clean hexagonal La2O3(0001), surface O atom (bonded to 3 La, and to B of the adsorbate; 0.1 Å above the adsorbate-free surface's top heavy atom) beside reacted B2H6 (rearranged), coverage 0.83 per nm² by r2SCAN on r2SCAN+rVV10 geometries (remark: other products may be lower) → initial-state Bader charge of O (no core hole) -1.52 e
rhombohedral LAO [R-3c], (Mg_Al + N_O) complex, in its lowest form at each charge by DD-r2SCAN (remark: rough, as the host's stress is far from linear; not checked against measurements) → relaxation volume of the defect with charge +2, electron chemical potential at the VBM 17.5 Å^3, trace of the relaxation volume tensor for q = +2, EF at the CBM 14.9 Å^3, slope of defect formation energy vs. (001) biaxial tensile strain, charge state +2, Fermi level at VBM -441 meV/%, dE_f/dε for uniaxial stress ∥ [100] (ε > 0 in tension, q = +2, EF = E_VBM, min. over orientations) -154 meV/%, upper limit over orientations of the formation energy vs. tensile strain slope, uniaxial stress along [100], charge +2, Fermi energy at the valence band edge -45 meV/%
a-In–Ga–Zn–O with cation ratio In:Ga:Zn = 3:1:1, O atom (bonded to 3 In and 1 Zn; 3.87 Å from the defect) at an O vacancy (charge 0; the missing O was bonded to 4 In; nearest metals In at 1.9 Å, In at 2.3 Å, In at 2.6 Å, In at 2.6 Å and In at 2.8 Å) by HSE06 on r2SCAN geometries (remark: such values missed their lab check; a learned potential made the glass; it may ionize in a larger cell) → ¹⁷O quadrupolar coupling constant C_Q 3.69 MHz
α-quartz GeO2 [P3121], F on O's site next to Hf on Ge's site, charge +1, atom: F with 1 Ge at 1.73 Å, part of the defect by r2SCAN ΔSCF (remark: such values missed their lab check, which had only other elements) → F 1s XPS chemical shift vs. F on the O site (q = +1) -2.13 eV, F 1s BE shift due to initial-state effects, relative to the F-on-O defect at q = +1 -2.38 eV, final-state screening term in ΔEB(F 1s) relative to F_O(q = +1) 0.25 eV
α-cristobalite SiO2(101) with 4.9 single silanols per nm², F atom (in F4H3N2W; bonded to W) of the adsorbed product of the step O-WF5* + N2H4 → O-WF4(NHNH2)* + HF (earlier: WF6 binds at O-H and loses F as HF), coverage 0.61 per nm² by r2SCAN on r2SCAN+rVV10 geometries (remark: the product may have lower forms; less sure, as electrons probably drifted into a level that the hole pulls down) → final-state partial charge on F from Bader analysis, including the charge of the core hole 0.05 e, Bader electron gain ΔN of the adsorbate in response to core ionization (overestimates the transferred charge) 0.22
clean Mo(110) + 14.3 N/nm², recoil ejection of N from the surface, kick along the outward normal to the N atom, which has 2 N-Mo bonds to the surface and is outermost, 0.84 nm² cell at 0 K by PBEsol on r2SCAN geometries (remark: the same calculation in r2SCAN missed its lab check on differences between elements' cohesive energies) → neutral N removal energy at frozen geometry 7.61 eV
Cl replacing Si at the CoSi2(111)/Ta(110) coincidence interface (Si-terminated CoSi2, bcc Ta), substituting on the most compressed Si site, one solute atom per 1.22 nm², matched at 5:8 surface cells, rotated by 24.7°, Ta strained by 0.5% and -1.5% by r2SCAN (remark: not checked against measurements; an idealized interface, with no sites tried inside the Ta) → energy of the segregated solute minus that of the solute on a substitutional site in bulk CoSi2 0.34 eV
clean (10-10) surface of GaN strained in-plane by −1.5%, reaction Ga(CH3)3(g) → Ga(CH3)2* + CH3* (dissociative adsorption; Ga(CH3)2 goes to the N atom and CH3 to the Ga atom) at two bonded surface atoms (bare Ga and bare N), 1.28 nm² cell by ωB97M-V//r2SCAN+rVV10 (remark: not checked against measurements) → adsorption energy before reaction (negative if bound) -1.82 eV, energy change on going from the separated reactants to the product -2.72 eV
wurtzite AlN with In on 8.33% of the cation sites and Y on 8.33% of the cation sites, stress-free, one quasi-random Al40In4Y4N48 cell, uniform polarization reversal through the layered hexagonal structure by r2SCAN (remark: not checked against measurements) → transition-state energy for polarization switching, relative to the initial polar state 272.8 meV per formula unit, energy of the switched state referenced to the as-built state, dopants staying on the same sites 4.6 meV per formula unit, spontaneous polarization Ps (half the switched charge along c) 125.2 μC/cm2
a 6-atom Ti cluster on Ag(111), lowest heaped or upright form by r2SCAN+rVV10 → minimum Ti–Ti distance within the cluster 2.42 angstrom, d_min to surface Ag 2.66 angstrom, Σq_Bader over the cluster atoms 2.54 e, Σm_Hirshfeld over the cluster atoms (spin only) 0.1 Bohr magnetons, E_adh (vs. isolated cluster at its as-adsorbed geometry, positive if bound) 8.95 eV
bare Au(111), ordered monolayer of the carboxylic acid C8H8O2 (R-COOH → RCOO* + ½ H2, R = benzyl), 4.58 molecules per nm², 2 per cell by optB88-vdW on rev-vdW-DF2 geometries (remark: not checked against measurements; noisy by about 0.05 eV; without the herringbone reconstruction) → work function of the unfunctionalized surface 5.50 eV
gaseous GaH2(OiPr), name: dihydrido(isopropoxo)gallium by G0W0@ωB97X-D3(BJ)//ωB97X-D3(BJ) (remark: not checked against measurements) → EB of occupied level 8 (numbered from the HOMO, degenerate levels grouped) 14.6 eV, EB of occupied level 9 (numbered from the HOMO, degenerate levels grouped) 14.7 eV, EB of occupied level 10 (numbered from the HOMO, degenerate levels grouped) 15.4 eV, EB of occupied level 11 (numbered from the HOMO, degenerate levels grouped) 16.9 eV, EB of occupied level 12 (numbered from the HOMO, degenerate levels grouped) 19.1 eV, EB of occupied level 13 (numbered from the HOMO, degenerate levels grouped) 22.4 eV
beta-silicon nitride, (B_Si + C_N) complex, on the N site with 3 Si neighbours at a mean 1.74 Å, net spin 1 μB at charge -1 and 0 μB at charge -2, in a metastable form at charge -1 by r2SCAN (remark: the pair isn't bound at some charges) → mass-weighted displacement ΔQ between charge states -1 and -2 0.93 amu^½ Å, maximum ionic displacement between the -1 and -2 charge states 0.08 angstrom
gaseous Cu(MeCp)2, name: bis(methylcyclopentadienyl)copper by binary-encounter-Bethe (BEB) theory on Hartree-Fock orbitals with an ωB97M-V threshold (remark: not checked against measurements; its ionization threshold is unsure) → total electron-impact ionization cross section at 50 eV 27.0 Å², total electron-impact ionization cross section at 70 eV 28.8 Å², total electron-impact ionization cross section at 100 eV 28.3 Å², total electron-impact ionization cross section at 200 eV 23.0 Å², total electron-impact ionization cross section at 500 eV 13.9 Å², total electron-impact ionization cross section at 1000 eV 8.55 Å²
p(2×2) asymmetric-dimer reconstruction of clean Si(100), O atom (in ClMoO2; bonded to Mo, and to Si of the surface; one of 2 alike) of reacted MoO2Cl2 (split into ClMoO2 (on Si) and Cl (on Si)), coverage 0.85 per nm² by r2SCAN on r2SCAN+rVV10 geometries (remark: other products may be lower) → initial-state Bader charge of O (no core hole) -1.35 e, final-state partial charge on O from Bader analysis, including the charge of the core hole -0.84 e, Bader electron gain ΔN of the adsorbate in response to core ionization (overestimates the transferred charge) 0.39, range (max − min) of O 1s shifts over like atoms in the initial-state approximation 0.11 eV
zero-bias junction of FE Hf0.5Zr0.5O2(001) (Pca2_1) with Ti-terminated TiN(111) on both sides, 8 cation planes thick, ordered alloy, rock-salt TiN strained to fit the film, abrupt single-domain model, polarization counted from cubic fluorite, with W in place of the metal of the electrode's first plane at its top interface, polarized away from the top interface, planes counted from the interface that the polarization points away from by r2SCAN+rVV10 (remark: not checked against measurements; the film became distorted at an interface) → out-of-plane polar shift between the cation and anion sublattices at cation layer 2 0.24 angstrom, out-of-plane polar shift between the cation and anion sublattices at cation layer 3 0.24 angstrom, out-of-plane polar shift between the cation and anion sublattices at cation layer 4 0.25 angstrom, out-of-plane polar shift between the cation and anion sublattices at cation layer 5 0.24 angstrom, out-of-plane polar shift between the cation and anion sublattices at cation layer 6 0.24 angstrom, out-of-plane polar shift between the cation and anion sublattices at cation layer 7 0.16 angstrom
tungsten disulfide (WS2), S primary knock-on atom (PKA), 2H polytype, bonded to 3 W, 150-atom cell at 0 K, at r2SCAN+rVV10's lattice, kicked about 3° off [10-10], 65° from pointing at a bonded neighbour, on a line that passes 1.4 Å from the W atom 3.7 Å ahead, one trajectory after a recoil of 24.8 eV by r2SCAN molecular dynamics (remark: may be off, as a trajectory didn't conserve energy well) → kinetic energy of the primary knock-on atom at 442.53 fs 0.11 eV, kinetic energy of the primary knock-on atom at 664.55 fs 0.05 eV, kinetic energy of the primary knock-on atom at 994.27 fs 0.07 eV
chlorinated monoclinic HfO2(-111) surface at a Cl coverage of 9.2 nm⁻², reaction Hf(OH)3* + Cl* + H2O(g) → Hf(OH)4* + HCl(g) at a top Hf atom (originally bonded to 4 O and 3 Cl), 1.31 nm² cell by r2SCAN+rVV10 (remark: not checked against measurements; a state may be metastable; includes the strain of a crowded layer; may include a rearrangement of the surface) → reaction energy of ligand uptake 0.05 eV
CoH(PF3)2(ads) on CoSi2(110) with Co/Si termination by rev-vdW-DF2 (remark: this method missed its lab check) → reaction energy to form it from solid cobalt and gaseous HF, PH3 and H2 -5.41 eV
Al1 Mo3 [Pm-3n], Cu_Mo, rich limits set by the pure elements or spontaneous vacancies, ignoring other compounds by optB86b-vdW on r2SCAN geometries (remark: not checked against measurements) → heat of solution of bulk copper at the Mo-rich limit 1.73 eV, heat of solution of bulk copper at the Al-rich limit 1.43 eV
AlN [P63mc], cleavage on the (11-22) plane, wurtzite structure, a corrugated cut whose sides interlock by 0.31 Å, with Al outermost on one side and N on the other by r2SCAN (remark: may depend on the slab's thickness; this cut was chosen for its relaxed work, and a flat one may break fewer bonds) → unrelaxed cleavage energy at full separation 8.883 J/m^2
single-layer GaS stacked on polar single-layer CuBiP2S6, √3×√3 on 1×1 cells, rotated by 30°, the polar layer strained to fit, the polar layer's dipole towards GaS, which lies on its side with the Cu by optB86b-vdW (remark: not checked against measurements) → conduction band discontinuity, Ec(GaS) − Ec(polar layer) 0.008 eV, energy of the GaS conduction band bottom minus the vacuum energy under the polar layer -4.240 eV
ordered Hf0.5Zr0.5O2 [Pc], (Al_Hf + Si_Hf) complex, polar orthorhombic phase, Hf and Zr in alternate (001) planes, charge -1, atom: Si with 4 O at 1.64 to 1.69 Å, part of the defect by r2SCAN ΔSCF (remark: such values missed their lab check; the frozen core may make Si's shifts 10 to 20% too large) → Si 2p XPS chemical shift vs. Si on the Hf site (q = 0) -0.44 eV, Si 2p BE shift due to initial-state effects, relative to the Si-on-Hf defect at q = 0 -0.43 eV, final-state screening term in ΔEB(Si 2p) relative to Si_Hf(q = 0) -0.01 eV
tetragonal rutile tin dioxide, In_Sn, charge +1, spin 1, about C2v symmetry, nucleus: Sn with 6 O at 2.05 to 2.08 Å, 4.79 Å from the atom with the most spin, mean of 4 alike by r2SCAN on HSE06 geometries (remark: the isotropic part lacks core polarization) → ¹¹⁹Sn isotropic hyperfine parameter 15.4 MHz, anisotropic ¹¹⁹Sn hyperfine coupling constant b (A∥ = a + 2b) -0.29 MHz